DFT results

Crystal	Case	Functional	Remark	0 K thermochemical threshold energy [eV]
gas-phase dissociative electron attachment e⁻ + MnCp → Mn + Cp⁻	-	CCSD(T)//ωB97X-D3(BJ)	not checked against measurements	0.72
gas-phase dissociative ionization e⁻ + BMe2 → BMe + CH3⁺ + 2 e⁻	-	r2SCAN-D4//ωB97X-D3(BJ)	not checked against measurements	13.58
gas-phase dissociative electron attachment e⁻ + Ga(OEt) → Ga⁻ + OEt	-	B2GP-PLYP-D3(BJ)//ωB97X-D3(BJ)	not checked against measurements; an atom's spin-orbit lowering may be too small; a structure keeps a stray imaginary mode	3.97
the gas-phase dissociative electron attachment e⁻ + LuI3 → LuI2⁻ + I	-	ωB97M-V//ωB97X-D3(BJ)	not checked against measurements	1.70
dissociative ionization of gaseous RuHF into RuF + H⁺ + 2 e⁻ by electron impact	-	PBE0-D3(BJ)//ωB97X-D3(BJ)	not checked against measurements; a ground state's spin is unsure	16.31
the gas-phase dissociative electron attachment e⁻ + B(OH) → B⁻ + OH	-	PBE0-D3(BJ)//ωB97X-D3(BJ)	not checked against measurements	6.20
gas-phase DI channel e⁻ + TaH₂F → 2e⁻ + TaHF⁺ + H	-	r2SCAN-D4//ωB97X-D3(BJ)	not checked against measurements	10.84
gas-phase DI channel e⁻ + AlI₃ → 2e⁻ + AlI₂⁺ + I	-	PBE0-D3(BJ)//ωB97X-D3(BJ)	not checked against measurements	10.56
gas-phase dissociative electron attachment e⁻ + TiCp(NMe2) → Ti(NMe2) + Cp⁻	-	ωB97M-V//ωB97X-D3(BJ)	not checked against measurements; a ground state's spin is unsure	2.59
dissociative ionization of gaseous Zr(O)H₂ into Zr(O)H + H⁺ + 2 e⁻ by electron impact	-	PBE0-D3(BJ)//ωB97X-D3(BJ)	not checked against measurements	16.47
gas-phase dissociative ionization e⁻ + Ti(C5Me5)(OMe) → Ti(C5Me5) + OCH3⁺ (rearranged) + 2 e⁻	-	r2SCAN-D4//ωB97X-D3(BJ)	not checked against measurements; a ground state's spin is unsure	12.32
the gas-phase dissociative ionization e⁻ + EtCpH → C5H5 (SMILES [C]1=CC=CC1) + C2H5⁺ + 2 e⁻	parent molecule: 1-ethylcyclopentadiene	r2SCAN-D4//ωB97X-D3(BJ)	-	12.45